Computed values

compound, space group, theory, ΔE_f [eV/atom]
Ag2Au2BiSn, No. 107, DFT-r2SCAN, -0.02
Co8Al3B, P422, DFT-PBEsol, 0.00